Simulation summary

Task: estimate the r2SCAN on r2SCAN+rVV10 geometries result for the adsorbed product of the step O-H* + O-SiPh(OMe)2* → (O)2SiPh(OMe)* + MeOH (earlier: SiPh(OMe)3 binds at O-H and loses OMe as MeOH) on amorphous SiO2 with 4.1 OH per nm² (coverage 0.69 per nm²) (remark: one small patch, and a learned potential made the glass; the surface is metastable, as it has a lower form; the product may have lower forms).
Answer: ΔE_vac (adsorbate-covered minus adsorbate-free surface) -0.57 eV

Q: What does r2SCAN on r2SCAN+rVV10 geometries give for intact adsorbed AlEt3 on non-crystalline Al2O3 carrying 7.2 OH per nm² of surface (coverage 0.90 per nm²) (remark: one small patch, and a learned potential made the glass; the surface is metastable, as it has a lower form)?
A: The ΔE_vac (adsorbate-covered minus adsorbate-free surface) is 0.60 eV.

Task: estimate the r2SCAN on r2SCAN+rVV10 geometries result for the adsorbed product of the step O-Hf(NMe2)3* → O-HfH(NMe2)2* + MeN=CH2 (earlier: Hf(NMe2)4 binds at O-H and loses NMe2 as HNMe2) on OH-terminated m-HfO2(-111) (terminal OH: 2.3 nm⁻², bridging OH: 2.3 nm⁻²) (coverage 0.76 per nm²) (remark: the product may have lower forms).
Answer: ΔE_vac (adsorbate-covered minus adsorbate-free surface) -0.41 eV

Task: estimate the r2SCAN on r2SCAN+rVV10 geometries result for intact adsorbed GaCl3 on bare Si(100), with buckled dimers (p(2×2)) (coverage 0.85 per nm²) (remark: partly dissociated, with a bond stretched by over 18%; at best metastable, as a reacted form is lower).
Answer: ΔE_vac (adsorbate-covered minus adsorbate-free surface) 0.23 eV